First-principles data

Compound & Method & Shortest Ta–Si bond length between adsorbate and surface [Å] & Minimum Ta-Ta bond length between adsorbate and surface [Å] & Adsorbate C–H bond length [Å] & Adsorbate Ta–O bond length [Å] & Adsorbate C–O bond length [Å] \\
\hline
Ta(CH$_{3}$O) surface species on a TaSi$_{2}$(10-12) slab with silicon termination & rev-vdW-DF2 & 2.56 & 3.19 & 1.10 & 1.87 & 1.41 \\